## tetragonal Li2Cu2TiS4 (space group I-42m)
v2-sregTM results
CBM effective mass: 1.87 m₀

## tetragonal Rb2HfBr6 (space group I4/m)
DFT-PBEsol results
remark: doubtful
CBM effective mass: 1.37 m₀

## tetragonal CsAgMgTe2 (space group I-4m2)
BLYP results
CBM effective mass: 0.18 m₀

## cubic CaPb3F8 (space group Pm-3m)
rMS-RPBEl results
CBM effective mass: 2.09 m₀